Simulation summary

Crystal, Space group, Functional, Remark, Result
Pt2Cu3, "R-3m, #166", r2SCAN, -, theoretical density 14.55 g/cm3; ΔE vs. competing phases 33 meV/atom; cohesive energy 4.75 eV/atom; density of states at the Fermi level 0.36 per eV per atom
NaCa6O6(O2), "P4/nmm, #129", r²SCAN+U, the magnetic order is undecided, maximum local moment m_max 0.42 Bohr magnetons; saturation magnetization 0.06 T; abs(P(EF)) 100 %; ferromagnetic stabilization energy relative to the lowest competing magnetic order 0.0 meV per magnetic atom